Computed values

formula; case; method; remark; stable charge state q at EF = EV (4H-SiC) [e]; stable charge state at the CBM of 4H-SiC [e]
threefold-coordinated Si atom with one dangling bond and three C neighbours, near the interface between SiO2 and 4H-SiC(1-100); 0.3 Å from interface 1, 4H-SiC side; HISS; "one site in one model; shallow levels aren't counted"; 1; -1